Crystal  Symmetry  System  Functional  Result
Pd₃In  Pm-3m  (311) slab, t_film = 3.6 Å  r²SCAN  near-Fermi-level density of states (DOS, window half-width ≈ 0.2 eV) 0.785 states/eV per atom
Ca₂Ga₂O₅  Ima2  phosphorus substituting for oxygen (P_O) (6-fold site), 1 out of 20  PBEsol  total spin magnetic moment of the cell 1 Bohr magnetons; largest local spin magnetic moment μ_spin 0.335 Bohr magnetons